{"compound": "HfZr5P6", "space_group": "C2/m", "method": "r2SCAN", "remark": "metallic, and in good metals electrons carry most of the heat", "bulk over shear modulus": 1.70, "longitudinal sound speed [km/s]": 6.44, "transverse sound speed [km/s]": 3.70, "mean sound speed [km/s]": 4.11, "Debye temperature [K]": 463, "minimum lattice thermal conductivity [W/(m K)]": 1.1}
{"compound": "Mg6Ni2In", "space_group": "Immm", "method": "r2SCAN", "remark": "metallic, and in good metals electrons carry most of the heat", "bulk over shear modulus": 1.96, "longitudinal sound speed [km/s]": 4.77, "transverse sound speed [km/s]": 2.63, "mean sound speed [km/s]": 2.93, "Debye temperature [K]": 327, "minimum lattice thermal conductivity [W/(m K)]": 0.78}
{"compound": "C22H16CoN14S2", "space_group": "P-1", "method": "r²SCAN+rVV10", "bulk over shear modulus": 2.41, "longitudinal sound speed [km/s]": 4.13, "transverse sound speed [km/s]": 2.13, "mean sound speed [km/s]": 2.39, "Debye temperature [K]": 326, "minimum lattice thermal conductivity [W/(m K)]": 0.98}
{"compound": "spinel MgAl2S4", "method": "r2SCAN", "bulk over shear modulus": 2.20, "longitudinal sound speed [km/s]": 7.35, "transverse sound speed [km/s]": 3.91, "mean sound speed [km/s]": 4.37, "Debye temperature [K]": 489, "minimum lattice thermal conductivity [W/(m K)]": 1.2}
{"compound": "Ba4Mg3", "space_group": "I4/mmm", "method": "r2SCAN", "remark": "metallic, and in good metals electrons carry most of the heat", "bulk over shear modulus": 1.66, "longitudinal sound speed [km/s]": 2.70, "transverse sound speed [km/s]": 1.56, "mean sound speed [km/s]": 1.73, "Debye temperature [K]": 144, "minimum lattice thermal conductivity [W/(m K)]": 0.25}
{"compound": "cubic BaPbO3", "space_group": "Pm-3m", "method": "r2SCAN", "bulk over shear modulus": 1.69, "longitudinal sound speed [km/s]": 5.12, "transverse sound speed [km/s]": 2.95, "mean sound speed [km/s]": 3.27, "Debye temperature [K]": 388, "minimum lattice thermal conductivity [W/(m K)]": 0.97, "experiment": "BaPbO3 (phase not stated): Debye temperature 166 K (oxygen-deficient, n-type)"}
{"compound": "YbClF", "space_group": "P4/nmm", "method": "r2SCAN", "bulk over shear modulus": 1.95, "longitudinal sound speed [km/s]": 3.80, "transverse sound speed [km/s]": 2.10, "mean sound speed [km/s]": 2.34, "Debye temperature [K]": 270, "minimum lattice thermal conductivity [W/(m K)]": 0.67}
{"compound": "Ni3PdO6", "space_group": "R3", "method": "r²SCAN+U", "bulk over shear modulus": 2.17, "longitudinal sound speed [km/s]": 7.14, "transverse sound speed [km/s]": 3.82, "mean sound speed [km/s]": 4.26, "Debye temperature [K]": 595, "minimum lattice thermal conductivity [W/(m K)]": 1.8}